{"compound": "monoclinic (P21/c) Hf0.5Zr0.5O2 with Sn on 6.25% of the cation sites", "system": "clamped to the polar phase's (001) plane at +2% biaxial strain, in its own lowest orientation, one quasi-random Hf15Zr15Sn2O64 cell", "method": "r²SCAN+rVV10", "effective CN of Sn": 6.3, "mean bond distance of Sn to its bonded neighbours [angstrom]": 2.100, "effective CN of Hf": 6.7, "mean bond distance of Hf to its bonded neighbours [angstrom]": 2.125, "effective CN of Zr": 6.7, "mean bond distance of Zr to its bonded neighbours [angstrom]": 2.137}
{"compound": "perovskite SrSnO3", "system": "(001) film at +2% biaxial strain, space group Pnma", "method": "r²SCAN+rVV10", "remark": "not checked against measurements", "effective coordination number (ECN) of tin": 6, "maximum Sn displacement from the ideal position [angstrom]": 0.00, "maximum O displacement from the ideal position [angstrom]": 0.44}
{"compound": "Ruddlesden-Popper Ca4Sn3O10", "system": "stress-free, space group P21/c", "method": "r²SCAN+rVV10", "remark": "not checked against measurements; the Ruddlesden-Popper cell can't hold tilts that may lower it", "effective coordination number (ECN) of tin": 6, "maximum Sn displacement from the ideal position [angstrom]": 0.13, "maximum O displacement from the ideal position [angstrom]": 0.64}
{"compound": "tetragonal ZrO2 in P42/nmc with Sn at 3.12% of the cation sites and uncompensated O vacancies at 1.56% of the O sites", "system": "cell and ions relaxed to zero stress, single Zr31SnO63 SQS cell", "method": "r²SCAN+rVV10", "effective CN of Sn": 4.0, "mean bond distance of Sn to its bonded neighbours [angstrom]": 2.173, "effective CN of Zr": 6.6, "mean bond distance of Zr to its bonded neighbours [angstrom]": 2.150, "effective CN of O": 3.3, "mean bond distance of O to its bonded neighbours [angstrom]": 2.151}
{"compound": "tetragonal ZrO2 in P42/nmc with Sn at 3.12% of the cation sites and uncompensated O vacancies at 3.12% of the O sites", "system": "cell and ions relaxed to zero stress, single Zr31SnO62 SQS cell", "method": "r²SCAN+rVV10", "effective CN of Sn": 3.7, "mean bond distance of Sn to its bonded neighbours [angstrom]": 2.332, "effective CN of Zr": 6.5, "mean bond distance of Zr to its bonded neighbours [angstrom]": 2.147, "effective CN of O": 3.3, "mean bond distance of O to its bonded neighbours [angstrom]": 2.150}
{"compound": "tetragonal (P42/nmc) Hf0.5Zr0.5O2 with Sn on 37.5% of the cation sites", "system": "stress-free, one quasi-random Sn12Hf10Zr10O64 cell", "method": "r²SCAN+rVV10", "remark": "the tetragonal cell is distorted, and is tetragonal only on average", "effective CN of Sn": 5.7, "mean bond distance of Sn to its bonded neighbours [angstrom]": 2.062, "effective CN of Hf": 5.9, "mean bond distance of Hf to its bonded neighbours [angstrom]": 2.106, "effective CN of Zr": 6.2, "mean bond distance of Zr to its bonded neighbours [angstrom]": 2.137}
{"compound": "tetragonal polymorph of ZrO2 (P42/nmc) with tin replacing 6.25% of the host cations", "system": "cell and ions relaxed to zero stress, single Zr30Sn2O64 SQS cell", "method": "r²SCAN+rVV10", "effective CN of Sn": 5.4, "mean bond distance of Sn to its bonded neighbours [angstrom]": 2.058, "effective CN of Zr": 6.6, "mean bond distance of Zr to its bonded neighbours [angstrom]": 2.152, "effective CN of O": 3.3, "mean bond distance of O to its bonded neighbours [angstrom]": 2.146}
{"compound": "Sn-doped rutile TiO2 (1 Sn replacing Ti in 8 formula units)", "system": "coherent (101) epitaxy on IrO2, no misfit relaxation, film symmetry P-1", "method": "r²SCAN+rVV10", "remark": "not checked against measurements; for one orientation of the dopants", "effective coordination number (ECN) of tin": 6, "maximum Sn displacement from the ideal position [angstrom]": 0.00, "maximum O displacement from the ideal position [angstrom]": 0.12}
{"compound": "antipolar orthorhombic (Pbca) HfO2 with Sn on 3.12% of the cation sites and uncompensated vacancies on 1.56% of the O sites", "system": "stress-free, one quasi-random Hf31SnO63 cell", "method": "r²SCAN+rVV10", "effective CN of Sn": 5.8, "mean bond distance of Sn to its bonded neighbours [angstrom]": 2.307, "effective CN of Hf": 6.8, "mean bond distance of Hf to its bonded neighbours [angstrom]": 2.131, "effective CN of O": 3.4, "mean bond distance of O to its bonded neighbours [angstrom]": 2.132}
{"compound": "Sn-doped rutile TiO2 (1 Sn replacing Ti in 8 formula units)", "system": "(110) thin film, +2% in-plane biaxial strain, Cm symmetry", "method": "r²SCAN+rVV10", "remark": "not checked against measurements", "effective coordination number (ECN) of tin": 6, "maximum Sn displacement from the ideal position [angstrom]": 0.01, "maximum O displacement from the ideal position [angstrom]": 0.09}
{"compound": "polar orthorhombic (Pca21) ZrO2 with Sn on 18.8% of the cation sites", "system": "stress-free, one quasi-random Zr26Sn6O64 cell", "method": "r²SCAN+rVV10", "effective CN of Sn": 6.1, "mean bond distance of Sn to its bonded neighbours [angstrom]": 2.097, "effective CN of Zr": 6.6, "mean bond distance of Zr to its bonded neighbours [angstrom]": 2.142, "effective CN of O": 3.3, "mean bond distance of O to its bonded neighbours [angstrom]": 2.133}
{"compound": "perovskite BaSnO3", "system": "(001) film at +1% biaxial strain, space group P4/mmm", "method": "r²SCAN+rVV10", "remark": "not checked against measurements", "effective coordination number (ECN) of tin": 6, "maximum Sn displacement from the ideal position [angstrom]": 0.00, "maximum O displacement from the ideal position [angstrom]": 0.00}
{"compound": "(001)-oriented TiO2/SnO2 superlattice in the rutile structure", "system": "3 and 1 cation planes in turn, stress-free, space group Imma", "method": "r²SCAN+rVV10", "remark": "not checked against measurements", "effective coordination number (ECN) of tin": 6, "maximum Sn displacement from the ideal position [angstrom]": 0.00, "maximum O displacement from the ideal position [angstrom]": 0.08}
{"compound": "perovskite-type SrTiO3 in which tin replaces 2 of the titanium atoms in 8 formula units", "system": "one quasi-random cell, stress-free, space group Cmc21", "method": "r²SCAN+rVV10", "remark": "not checked against measurements; its symmetry isn't settled", "effective coordination number (ECN) of tin": 6, "maximum Sn displacement from the ideal position [angstrom]": 0.01, "average Ti–ligand bond length [angstrom]": 1.953, "shortest nearest-neighbour bond length at Ti sites [angstrom]": 1.866, "effective coordination number (ECN) of titanium": 5.8, "maximum Ti displacement from the ideal position [angstrom]": 0.10}
{"compound": "Sn-doped Pbcn Hf0.5Zr0.5O2 (18.8 cat.% Sn)", "system": "cell and ions relaxed to zero stress, single Hf13Zr13Sn6O64 SQS cell", "method": "r²SCAN+rVV10", "effective CN of Sn": 5.9, "mean bond distance of Sn to its bonded neighbours [angstrom]": 2.067, "effective CN of Hf": 5.8, "mean bond distance of Hf to its bonded neighbours [angstrom]": 2.080, "effective CN of Zr": 5.8, "mean bond distance of Zr to its bonded neighbours [angstrom]": 2.096}
{"compound": "tetragonal polymorph of HfO2 (P42/nmc) with tin replacing 18.8% of the host cations", "system": "cell and ions relaxed to zero stress, single Hf26Sn6O64 SQS cell", "method": "r²SCAN+rVV10", "remark": "the tetragonal cell is distorted, and is tetragonal only on average", "effective CN of Sn": 5.7, "mean bond distance of Sn to its bonded neighbours [angstrom]": 2.063, "effective CN of Hf": 6.3, "mean bond distance of Hf to its bonded neighbours [angstrom]": 2.122, "effective CN of O": 3.1, "mean bond distance of O to its bonded neighbours [angstrom]": 2.111}